DFT results

DD-PBE0 on HSE06 geometries predicts that V_O–Lu_Hf in monoclinic HfO₂ in P2₁/c (charge 0, spin 1/2, on the O site with 3 Hf at a mean 2.08 Å, about C1 symmetry, nucleus: O with 3 Hf at 2.10 to 2.26 Å and 1 Lu at 2.27 Å, 4.48 Å from the atom with the most spin) has an a_iso(¹⁷O) of -10.4 MHz, a ¹⁷O anisotropic HFCC A_aniso (A∥ = A_iso + 2A_aniso) of -3.76 MHz, a nuclear quadrupole coupling constant of ¹⁷O of 1.51 MHz and a Voronoi spin population of the atom of 0.050 electrons. HSE predicts that V_Mg–F_O in MgO in Fm3̄m (charge 0, spin 1/2, about C4v symmetry, nucleus: O with 5 Mg at 2.14 to 2.23 Å, with the most spin) (remark: HSE06, which gave the structure, may spread the hole too far) has an a_iso(¹⁷O) of -47.2 MHz, a ¹⁷O anisotropic HFCC A_aniso (A∥ = A_iso + 2A_aniso) of -116 MHz, a nuclear quadrupole coupling constant of ¹⁷O of -14.6 MHz, an asymmetry parameter η of 0.00, a Voronoi spin population of the atom of 0.783 electrons and a net s-electron spin within the atom's projector augmented-wave sphere of 0.012 electrons. HSE gives Si_Zr–N_O in baddeleyite (ZrO₂) (charge +2, spin 1/2, on the O site with 3 Zr at a mean 2.09 Å, about C1 symmetry, nucleus: O with 1 Si at 1.71 Å and 2 Zr at 2.16 to 2.21 Å, 2.38 Å from the atom with the most spin) an a_iso(¹⁷O) of -23.4 MHz, a ¹⁷O anisotropic HFCC A_aniso (A∥ = A_iso + 2A_aniso) of -6.75 MHz, a nuclear quadrupole coupling constant of ¹⁷O of -3.74 MHz, an asymmetry parameter η of 0.23, a Voronoi spin population of the atom of 0.039 electrons and a net s-electron spin within the atom's projector augmented-wave sphere of 0.003 electrons. PBEsol on HSE06 geometries gives Naᵢ–Ga_Si in α-quartz SiO₂ (charge +1, spin 1/2, about C1 symmetry, nucleus: O with 1 Si at 1.70 Å and 1 Ga at 1.97 Å, with the most spin) (remark: HSE06, which gave the structure, may spread the hole too far) an a_iso(¹⁷O) of -20.6 MHz, a ¹⁷O anisotropic HFCC A_aniso (A∥ = A_iso + 2A_aniso) of -82.5 MHz, a nuclear quadrupole coupling constant of ¹⁷O of -7.05 MHz and a Voronoi spin population of the atom of 0.553 electrons. HSE predicts that Ga_Ge–Ga_Ge in rutile GeO₂ (charge 0, spin 1, about Cs symmetry, nucleus: O with 2 Ge at 1.86 to 1.87 Å and 1 Ga at 1.94 Å, 2.71 Å from the atom with the most spin, mean of 2 alike) has an a_iso(¹⁷O) of -1.90 MHz, a ¹⁷O anisotropic HFCC A_aniso (A∥ = A_iso + 2A_aniso) of -2.35 MHz, a nuclear quadrupole coupling constant of ¹⁷O of 7.27 MHz, an asymmetry parameter η of 0.15, a Voronoi spin population of the atom of 0.031 electrons and a net s-electron spin within the atom's projector augmented-wave sphere of 0.001 electrons. PBEsol on HSE06 geometries gives Mn_Ti in antiferrodistortive SrTiO₃ (charge 0, spin 3/2, about C1 symmetry, nucleus: O with 1 Mn at 1.94 Å, 1 Ti at 1.94 Å and 3 Sr at 2.67 to 2.78 Å, 1.94 Å from the atom with the most spin) (remark: some of the distortion may be the host's own; its structure isn't quite that of the measured centre) an a_iso(¹⁷O) of 0.55 MHz, a ¹⁷O anisotropic HFCC A_aniso (A∥ = A_iso + 2A_aniso) of 1.89 MHz, a nuclear quadrupole coupling constant of ¹⁷O of -3.32 MHz and a Voronoi spin population of the atom of 0.030 electrons. HSE gives Oᵢ–P_Ge in zinc-blende Si₀.₅Ge₀.₅ in F4̄3m (an ordered alloy, charge 0, spin 1/2, about Cs symmetry, nucleus: O with 1 P at 1.59 Å and 1 Si at 1.64 Å, part of the defect, 1.59 Å from the atom with the most spin) (remark: this charge is never the stable one; probably depends on the cell's size; sensitive to the k-mesh) an a_iso(¹⁷O) of -34.4 MHz, a ¹⁷O anisotropic HFCC A_aniso (A∥ = A_iso + 2A_aniso) of -0.16 MHz, a nuclear quadrupole coupling constant of ¹⁷O of -7.96 MHz, an asymmetry parameter η of 0.07, a Voronoi spin population of the atom of 0.027 electrons and a net s-electron spin within the atom's projector augmented-wave sphere of 0.003 electrons. HSE gives Cu on Zn's site next to Mg on Zn's site in wurtzite ZnO in P63mc (charge +1, spin 1, about C1 symmetry, nucleus: O with 1 Cu at 1.90 Å and 3 Zn at 2.04 to 2.05 Å, 1.9 Å from the atom with the most spin) an a_iso(¹⁷O) of -23.4 MHz, a ¹⁷O anisotropic HFCC A_aniso (A∥ = A_iso + 2A_aniso) of -21.0 MHz, a nuclear quadrupole coupling constant of ¹⁷O of -5.50 MHz, an asymmetry parameter η of 0.09, a Voronoi spin population of the atom of 0.273 electrons and a net s-electron spin within the atom's projector augmented-wave sphere of 0.008 electrons. PBEsol on HSE06 geometries gives La on Al's site next to interstitial O in alpha-Al2O3 in R-3c (charge +1, spin 1/2, about C1 symmetry, nucleus: O with 4 Al at 1.82 to 1.99 Å, 2.96 Å from the atom with the most spin) an a_iso(¹⁷O) of -2.83 MHz, a ¹⁷O anisotropic HFCC A_aniso (A∥ = A_iso + 2A_aniso) of -2.62 MHz, a nuclear quadrupole coupling constant of ¹⁷O of 2.46 MHz and a Voronoi spin population of the atom of 0.014 electrons. DD-PBE0 on HSE06 geometries gives N_O–Mg_Hf in ordered Hf₀.₅Zr₀.₅O₂ in Pc (polar orthorhombic phase, Hf and Zr in alternate (001) planes, charge +2, spin 1/2, on the O site with 2 Hf and 1 Zr at a mean 2.11 Å, about C1 symmetry, nucleus: O with 1 N at 1.36 Å, 2 Zr at 2.25 to 2.40 Å and 1 Mg at 2.33 Å, 1.36 Å from the atom with the most spin) an a_iso(¹⁷O) of -16.4 MHz, a ¹⁷O anisotropic HFCC A_aniso (A∥ = A_iso + 2A_aniso) of -24.3 MHz, a nuclear quadrupole coupling constant of ¹⁷O of -12.6 MHz and a Voronoi spin population of the atom of 0.130 electrons. DD-PBE0 on HSE06 geometries predicts that Pd_In in bixbyite In₂O₃ (charge 0, spin 1/2, on the In site with 6 O at a mean 2.18 Å, about Ci symmetry, nucleus: O with 1 Pd at 2.06 Å and 3 In at 2.17 to 2.24 Å, 2.06 Å from the atom with the most spin, mean of 2 alike) has an a_iso(¹⁷O) of -13.9 MHz, a ¹⁷O anisotropic HFCC A_aniso (A∥ = A_iso + 2A_aniso) of -3.37 MHz, a nuclear quadrupole coupling constant of ¹⁷O of -4.35 MHz and a Voronoi spin population of the atom of 0.016 electrons. r2SCAN on HSE06 geometries predicts that P_Si–F_O in hafnon (HfSiO₄) (charge +1, spin 1/2, about Cs symmetry, nucleus: O with 1 Si at 1.65 Å and 2 Hf at 2.16 to 2.24 Å, 2.57 Å from the atom with the most spin) (remark: this charge is never the stable one; in a test radical the isotropic part was over 25% off the all-electron value) has an a_iso(¹⁷O) of -38.6 MHz and a ¹⁷O anisotropic HFCC A_aniso (A∥ = A_iso + 2A_aniso) of -10.5 MHz. r2SCAN on HSE06 geometries gives Hᵢ–P_Si in ZrSiO₄ in I4₁/amd (charge -1, spin 1/2, about C1 symmetry, nucleus: O with 1 Si at 1.61 Å and 2 Zr at 2.19 to 2.20 Å, 2.2 Å from the atom with the most spin) (remark: this charge is never the stable one; in a test radical the isotropic part was over 25% off the all-electron value) an a_iso(¹⁷O) of 1.58 MHz and a ¹⁷O anisotropic HFCC A_aniso (A∥ = A_iso + 2A_aniso) of -1.23 MHz. r2SCAN on HSE06 geometries predicts that Be on Ga's site next to Li on Ga's site in β-Ga2O3 in C2/m (charge 0, spin 1/2, on the Ga site with 4 O at a mean 1.84 Å and the Ga site with 4 O at a mean 1.84 Å, about C1 symmetry, nucleus: O with 1 Be at 1.65 Å and 2 Ga at 1.86 to 2.06 Å, 2.32 Å from the atom with the most spin) (remark: in a test radical the isotropic part was over 25% off the all-electron value) has an a_iso(¹⁷O) of -77.4 MHz and a ¹⁷O anisotropic HFCC A_aniso (A∥ = A_iso + 2A_aniso) of -55.5 MHz. DD-PBE0 on HSE06 geometries gives Mn on the Y site in bixbyite Y2O3 (charge +1, spin 3/2, on the Y site with 6 O at a mean 2.28 Å, about S6 symmetry, nucleus: O with 1 Mn at 2.00 Å and 3 Y at 2.34 to 2.36 Å, 2.0 Å from the atom with the most spin, mean of 6 alike) an a_iso(¹⁷O) of 0.98 MHz, a ¹⁷O anisotropic HFCC A_aniso (A∥ = A_iso + 2A_aniso) of 4.44 MHz, a nuclear quadrupole coupling constant of ¹⁷O of -4.99 MHz and a Voronoi spin population of the atom of -0.035 electrons.